Computed values

## Sr2ZnP2 in Ibam, Zn on Sr's site
r²SCAN+rVV10 with HSE06 band edges results
remark: further charges may be stable
emission width at 300 K (hole capture at charge -2): 0.31 eV

## OsTe2 in Pnnm, O on Te's site
r²SCAN with HSE06 band edges results
remark: further charges may be stable
emission width at 300 K (hole capture at charge -1): 0.37 eV

## olivine-type MgAl$_{2}$S$_{4}$, Mg$_\text{Al}$, Wyckoff site 4a, x = 0, y = 0, z = 0
r²SCAN with HSE06 band edges results
remark: further charges may be stable
emission width at 300 K (electron capture at charge 0): 0.46 eV

## 2H-MoSe$_{2}$ in P6$_{3}$/mmc, H$_\text{i}$
r²SCAN+rVV10 with HSE06 band edges results
remark: The perfect crystal gains by a distortion that a defect or a carrier set off in another calculation, so it is probably unstable at 0 K, and these numbers are for the undistorted form
emission width at 300 K (hole capture at charge 0): 0.21 eV

## ZnGa$_{3}$ON$_{3}$ in P1, C$_\text{N}$, Wyckoff site 1a, x = 0.49, y = 0.5, z = 0.19
r²SCAN with HSE06 band edges results
emission width at 300 K (electron capture at charge 0): 0.33 eV

## 4H-AlN in P63mc, interstitial N
r²SCAN with HSE06 band edges results
remark: further charges may be stable
emission width at 300 K (hole capture at charge -1): 0.71 eV

## Mg$_{3}$TeO$_{6}$ in R$\bar{3}$, Li$_\text{Mg}$
r²SCAN with HSE06 band edges results
emission width at 300 K (electron capture at charge 0): 0.75 eV

## LiCaYBr$_{6}$ in P$\bar{3}$1c, Na$_\text{Ca}$
r²SCAN+rVV10 with HSE06 band edges results
remark: further charges may be stable
emission width at 300 K (electron capture at charge 0): 0.60 eV